DFT results

crystal & case & method & magnetization M [μB per atom] \\
\hline
FeCoNi & slab cut parallel to the (001) plane, about 11 Å thick, orientation given in the ordered crystal's axes, with aluminum in place of the outermost iron & r²SCAN & 1.3 \\